Computed values

At the r²SCAN+rVV10 level, monoclinic Sr₆Si₂NH [P2₁/c] shows an energy spacing of the two uppermost valence bands of 0.00 eV.

At the r²SCAN level, orthorhombic ZnCaNa₂As₂ [Pmc2₁] shows an energy spacing of the two uppermost valence bands of 0.03 eV.

At the r²SCAN level, monoclinic Zn₃Ba₂F₁₀ [C2/m] shows an energy spacing of the two uppermost valence bands of 0.00 eV.

According to r²SCAN+rVV10, monoclinic YTbK₂Se₄ [P2/m] has an energy spacing of the two uppermost valence bands of 0.00 eV.

At the r²SCAN+rVV10 level, monoclinic YLi₃Br₆ [C2] shows an energy spacing of the two uppermost valence bands of 0.00 eV.

According to r²SCAN, trigonal TlKF₄ [P3₁] has an energy spacing of the two uppermost valence bands of 0.00 eV.

According to r²SCAN+rVV10, RbTmTe4 [P4/nbm] has an energy spacing of the two uppermost valence bands of 0.77 eV.

According to r²SCAN, monoclinic MoHoO₄Cl [C2/m] has an energy spacing of the two uppermost valence bands of 0.24 eV.

At the r²SCAN level, monoclinic Pr₂SiO₄Te [P2₁/c] shows an energy spacing of the two uppermost valence bands of 0.16 eV.

According to r²SCAN, Na2CrO4 [Cmcm] has an energy spacing of the two uppermost valence bands of 0.07 eV.

At the r²SCAN level, CoAsS [P213] shows an energy spacing of the two uppermost valence bands of 0.13 eV.

According to r²SCAN+rVV10, C22H28Cd2Cl2N4O6 [P-1] has an energy spacing of the two uppermost valence bands of 0.06 eV.

According to r²SCAN, tetragonal K₃SiF₇ [P4/mbm] has an energy spacing of the two uppermost valence bands of 0.00 eV.

According to r²SCAN+rVV10, monoclinic AgCsTe₂ [C2/m] has an energy spacing of the two uppermost valence bands of 0.12 eV.

At the r²SCAN level, cubic AlKCs₂H₆ [Fm-3m] shows an energy spacing of the two uppermost valence bands of 0.00 eV.

According to r²SCAN, monoclinic ZrInCuSe₃ [P2₁/m] has an energy spacing of the two uppermost valence bands of 0.00 eV.

According to r²SCAN+rVV10, K2BeCl4 [P21/m] has an energy spacing of the two uppermost valence bands of 0.00 eV.

At the r²SCAN level, monoclinic SbO₅P [C2/c] shows an energy spacing of the two uppermost valence bands of 0.06 eV.

At the r²SCAN level, monoclinic PrP₅O₁₄ [P2₁/c] shows an energy spacing of the two uppermost valence bands of 0.00 eV.

At the r²SCAN+rVV10 level, orthorhombic C₄N₄S₄Cl₂ [Pbca] shows an energy spacing of the two uppermost valence bands of 0.03 eV.

At the r²SCAN+rVV10 level, C16H18N2O3 [P21] shows an energy spacing of the two uppermost valence bands of 0.00 eV.

According to r²SCAN, tetragonal ThNCl [P4/nmm] has an energy spacing of the two uppermost valence bands of 0.51 eV.

According to r²SCAN+rVV10, hexagonal Sr₃Ba₃Sb₄As₂ [P-62m] has an energy spacing of the two uppermost valence bands of 0.00 eV.

At the r²SCAN level, tetragonal Er₂Ba₃O₅Cl₂ [I4/mmm] shows an energy spacing of the two uppermost valence bands of 0.00 eV.